We ran HSE06 on r²SCAN geometries on a Ga atom (bonded to 4 O; 3.57 Å from the defect) at an O vacancy (charge 0; the missing O was bonded to 1 Ga and 3 Zn; nearest metals Zn at 1.2 Å, Ga at 1.4 Å, Zn at 3.0 Å, Zn at 3.2 Å and Ga at 3.2 Å) in amorphous 1:3:2 indium-gallium-zinc oxide (remark: such values missed their lab check; a learned potential made the glass; includes a lasting rearrangement of the glass) and found that its ⁷¹Ga QCC (C_Q) is 24.1 MHz.

When a Ga atom (bonded to 4 O at 1.83 to 1.87 Å) in amorphous 1:3:6 indium-gallium-zinc oxide (melt-quench model no. 5, without defects) is calculated with r²SCAN with semicore states (remark: such values missed their lab check; a learned potential made the glass), the ⁷¹Ga QCC (C_Q) is -14.4 MHz.

When a Ga atom (bonded to 4 O; 3.09 Å from the defect) at interstitial H (charge +1; as a hydroxyl; nearest metals Ga at 2.5 Å, Ga at 2.5 Å, Ga at 2.6 Å, Ga at 2.8 Å and Ga at 2.8 Å) in amorphous Ga2O3 (a-Ga2O3) is calculated with LAK on r²SCAN geometries (remark: such values missed their lab check; a learned potential made the glass), the ⁷¹Ga QCC (C_Q) is 6.7 MHz.

We ran LAK on r²SCAN geometries on a Ga atom (bonded to 4 O at 1.87 to 1.99 Å) in amorphous In-Ga-O with In:Ga = 1:5 (melt-quench model no. 3, without defects) (remark: such values missed their lab check; a learned potential made the glass) and found that its ⁷¹Ga QCC (C_Q) is 30.6 MHz.

We ran r²SCAN on a Ga atom (bonded to 4 O; 2.93 Å from the defect) at an O vacancy (charge +2; the missing O was bonded to 1 Ga and 2 Zn; nearest metals Ga at 2.3 Å, Zn at 2.4 Å, Zn at 2.9 Å, Ga at 2.9 Å and Ga at 3.1 Å) in amorphous Ga-Zn-O with Ga:Zn = 1:1 (remark: such values missed their lab check; a learned potential made the glass) and found that its ⁷¹Ga QCC (C_Q) is 6.0 MHz and its quadrupolar asymmetry parameter ηQ is 0.83.

We ran r²SCAN on a Ga atom (bonded to 4 O; 3.04 Å from the defect) at interstitial H (charge -1; as H on metal; nearest metals In at 1.8 Å, Ga at 2.5 Å, Ga at 2.8 Å, Ga at 2.9 Å and Ga at 3.0 Å) in amorphous In-Ga-O with In:Ga = 2:1 (remark: such values missed their lab check; a learned potential made the glass; usually not the lowest form at this charge; includes a lasting rearrangement of the glass) and found that its ⁷¹Ga QCC (C_Q) is 22.5 MHz and its quadrupolar asymmetry parameter ηQ is 0.81.

We ran r²SCAN with semicore states on a Ga atom (bonded to 4 O at 1.85 to 1.86 Å) in amorphous 1:4:1 indium-gallium-zinc oxide (melt-quench model no. 8, without defects) (remark: such values missed their lab check; a learned potential made the glass) and found that its ⁷¹Ga QCC (C_Q) is -13.0 MHz.

When a Ga atom (bonded to 4 O; 2.62 Å from the defect) at interstitial H (charge -1; as a hydroxyl; nearest metals Ga at 2.4 Å, Ga at 2.5 Å, Ga at 2.6 Å, Ga at 2.8 Å and Zn at 3.0 Å) in amorphous Ga-Zn-O with Ga:Zn = 2:1 is calculated with r²SCAN (remark: such values missed their lab check; a learned potential made the glass; metals trap two of the electrons; includes a lasting rearrangement of the glass), the ⁷¹Ga QCC (C_Q) is -15.6 MHz and the quadrupolar asymmetry parameter ηQ is 0.52.

We ran LAK on r²SCAN geometries on a Ga atom (with a share of the trapped electrons; neighbours O at 1.84, 1.94 and 1.95 Å; nearest metal Ga at 2.56 Å; 1.67 Å from the defect) at an O vacancy (charge 0; the missing O was bonded to 2 In and 2 Ga; nearest metals Ga at 1.5 Å, Ga at 1.7 Å, In at 2.5 Å, In at 2.7 Å and In at 3.6 Å) in amorphous In-Ga-O with In:Ga = 3:1 (remark: such values missed their lab check; a learned potential made the glass) and found that its ⁷¹Ga QCC (C_Q) is -20.7 MHz and its quadrupolar asymmetry parameter ηQ is 0.71.

When a Ga atom (bonded to 4 O; 3.40 Å from the defect) at interstitial H (charge -1; as H on metal; nearest metals In at 1.8 Å, In at 2.2 Å, In at 2.5 Å, Ga at 3.0 Å and Ga at 3.2 Å) in amorphous In-Ga-O with In:Ga = 1:1 is calculated with r²SCAN (remark: such values missed their lab check; a learned potential made the glass; usually not the lowest form at this charge), the ⁷¹Ga QCC (C_Q) is 14.5 MHz and the quadrupolar asymmetry parameter ηQ is 0.57.

When a Ga atom (bonded to 4 O; 3.11 Å from the defect) at interstitial H (charge -1; as a hydroxyl; nearest metals Zn at 2.6 Å, Zn at 2.6 Å, In at 2.6 Å, In at 2.8 Å and In at 2.8 Å) in amorphous 2:1:3 indium-gallium-zinc oxide is calculated with HSE06 on r²SCAN geometries (remark: such values missed their lab check; a learned potential made the glass; it may ionize in a larger cell; metals trap two of the electrons, and in HSE06 such forms are almost never as stable as charge +1; includes a lasting rearrangement of the glass; the sign means little, as η is near 1), the ⁷¹Ga QCC (C_Q) is 13.8 MHz.

We ran LAK on r²SCAN geometries on a Ga atom (bonded to 4 O at 1.81 to 1.87 Å) (the highest in coupling of 3 such) in amorphous 2:3:1 indium-gallium-zinc oxide (melt-quench model no. 7, without defects) (remark: such values missed their lab check; a learned potential made the glass) and found that its ⁷¹Ga QCC (C_Q) is 14.8 MHz.

When a Ga atom (with a share of the trapped electrons; neighbours O at 1.89, 1.91 and 1.94 Å; nearest metal Zn at 2.56 Å; 1.51 Å from the defect) at an O vacancy with one H 2.1 Å away (charge -1; as H on metal; the missing O was bonded to 1 Ga and 2 Zn; the metals nearest to the vacant site are Ga at 1.5 Å, Zn at 1.6 Å, Zn at 1.9 Å, Ga at 3.3 Å and Zn at 3.4 Å) in amorphous 1:1:4 indium-gallium-zinc oxide is calculated with r²SCAN (remark: such values missed their lab check; a learned potential made the glass; it may ionize in a larger cell; metals trap two of the electrons, and in HSE06 such forms are almost never as stable as charge +1), the ⁷¹Ga QCC (C_Q) is -16.9 MHz and the quadrupolar asymmetry parameter ηQ is 0.53.

When a Ga atom (bonded to 5 O; 3.81 Å from the defect) at interstitial H (charge -1; as a hydroxyl; nearest metals Ga at 2.5 Å, In at 2.7 Å, In at 3.0 Å, Ga at 3.1 Å and Zn at 3.1 Å) in amorphous 1:2:1 indium-gallium-zinc oxide is calculated with r²SCAN (remark: such values missed their lab check; a learned potential made the glass; it may ionize in a larger cell; metals trap two of the electrons, and in HSE06 such forms are almost never as stable as charge +1), the ⁷¹Ga QCC (C_Q) is 14.3 MHz and the quadrupolar asymmetry parameter ηQ is 0.24.

When a Ga atom (bonded to 4 O; 3.26 Å from the defect) at interstitial H (charge +1; as a hydroxyl; nearest metals In at 2.7 Å, In at 2.8 Å, In at 3.0 Å, Ga at 3.2 Å and Ga at 3.3 Å) in low-density non-crystalline InGaZnO4 (mass density 5.53 g/cm³) is calculated with r²SCAN (remark: such values missed their lab check; a learned potential made the glass; includes a lasting rearrangement of the glass), the ⁷¹Ga QCC (C_Q) is 17.3 MHz and the quadrupolar asymmetry parameter ηQ is 0.62.

We ran LAK on r²SCAN geometries on a Ga atom (with a share of the trapped electrons; neighbours O at 1.87, 1.88 and 1.89 Å; nearest metal In at 2.76 Å; 1.61 Å from the defect) at an O vacancy with one H 2.5 Å away (charge -1; as H on metal; the missing O was bonded to 2 In and 1 Ga; the metals nearest to the vacant site are In at 1.4 Å, Ga at 1.6 Å, In at 2.2 Å, In at 3.2 Å and In at 3.5 Å) in amorphous In-Ga-Zn oxide (In:Ga:Zn = 10:1:1) (remark: such values missed their lab check; a learned potential made the glass; metals trap two of the electrons, and in HSE06 such forms are almost never as stable as charge +1) and found that its ⁷¹Ga QCC (C_Q) is -13.3 MHz and its quadrupolar asymmetry parameter ηQ is 0.45.

We ran HSE06 on r²SCAN geometries on a Ga atom (bonded to 4 O; 2.44 Å from the defect) at interstitial H (charge -1; as a hydroxyl; nearest metals Ga at 2.4 Å, In at 2.8 Å, In at 3.0 Å, In at 3.2 Å and Ga at 3.2 Å) in amorphous In-Ga-Zn oxide (In:Ga:Zn = 3:2:1) (remark: such values missed their lab check; a learned potential made the glass; it may ionize in a larger cell; metals trap two of the electrons, and in HSE06 such forms are almost never as stable as charge +1; includes a lasting rearrangement of the glass) and found that its ⁷¹Ga QCC (C_Q) is 22.4 MHz.

We ran LAK on r²SCAN geometries on a Ga atom (bonded to 5 O at 1.86 to 2.00 Å) in amorphous Ga-Zn-O with Ga:Zn = 5:1 (melt-quench model no. 4, without defects) (remark: such values missed their lab check; a learned potential made the glass) and found that its ⁷¹Ga QCC (C_Q) is -14.7 MHz.

When a Ga atom (bonded to 4 O; 2.59 Å from the defect) at interstitial H (charge -1; as a hydroxyl; nearest metals Ga at 2.5 Å, Ga at 2.6 Å, In at 2.7 Å, In at 3.2 Å and Ga at 3.2 Å) in amorphous In-Ga-O with In:Ga = 1:2 is calculated with LAK on r²SCAN geometries (remark: such values missed their lab check; a learned potential made the glass; metals trap two of the electrons, and in HSE06 such forms are almost never as stable as charge +1), the ⁷¹Ga QCC (C_Q) is 17.2 MHz.

When a Ga atom (bonded to 4 O; 3.93 Å from the defect) at an O vacancy (charge +2; the missing O was bonded to 4 In; nearest metals In at 2.2 Å, In at 2.4 Å, In at 2.5 Å, In at 2.7 Å and In at 3.6 Å) in amorphous 4:1:1 indium-gallium-zinc oxide is calculated with LAK on r²SCAN geometries (remark: such values missed their lab check; a learned potential made the glass; the sign means little, as η is near 1), the ⁷¹Ga QCC (C_Q) is -8.2 MHz.

We ran r²SCAN on a Ga atom (bonded to 5 O; 3.99 Å from the defect) at interstitial H (charge +1; as a hydroxyl; nearest metals Zn at 2.4 Å, Zn at 2.4 Å, In at 2.5 Å, In at 2.6 Å and Ga at 2.7 Å) in amorphous In-Ga-Zn oxide (In:Ga:Zn = 2:1:2) (remark: such values missed their lab check; a learned potential made the glass; the sign means little, as η is near 1) and found that its ⁷¹Ga QCC (C_Q) is -22.0 MHz and its quadrupolar asymmetry parameter ηQ is 0.90.

When a Ga atom (bonded to 4 O at 1.82 to 1.86 Å) (the highest in coupling of 3 such) in amorphous 1:1:2 indium-gallium-zinc oxide (melt-quench model no. 7, without defects) is calculated with r²SCAN with semicore states (remark: such values missed their lab check; a learned potential made the glass), the ⁷¹Ga QCC (C_Q) is 22.3 MHz.